DFT results

crystal; symmetry; case; theory; theoretical band gap [eV]
AlCoN₂Ti₄; P6̄m2, #187; at 4.5 GPa; LAK; 0.00